DFT results

With r2SCAN, we obtain for Sc2CuAgSn2S6 in Cm (-1% uniaxial strain along [100]) a strain energy of 0.308 meV/atom and a tension-positive uniaxial stress of -0.463 GPa.

With PBEsol, we obtain for CuInSO in C2/m, monoclinic an electron band mass of 0.28 m_e.

With r2SCAN+rVV10, we obtain for Ta$_2$V$_3$Fe in R$\bar{3}$m, rhombohedral a DOS within ~0.2 eV of E$_F$ of 0.806 states/eV per atom.

Calculations on Ag$_2$CuSbTe$_4$ in I$\bar{4}$2m, tetragonal with PBEsol yield a lowest Γ-point phonon frequency excluding acoustic modes (imaginary reported as negative) of 37.46 cm⁻¹.